Formula; Symmetry; Case; Theory; Surface energy per unit area [J/m²]
InBiO2; P6_3/mmc, no. 194; (20-21) surface; r²SCAN; 0.83